First-principles data

InGaZnO4 [P2/m], Al on Ga's site next to a vacancy of O, with its cations ordered, on the O site with 1 Ga + 3 In neighbours at a mean 2.15 Å, net spin 0 μB at charge +2 and 1 μB at charge +1
functional: HSE06 + one-dimensional multiphonon theory
remark: one charge is never the lowest (negative U); the pair isn't bound at some charges; from an extrapolated curve; such values missed their lab check badly, and real capture can be far faster
direct multiphonon capture cross-section at 150 K (electron capture at charge +2): 1.4e-14 cm²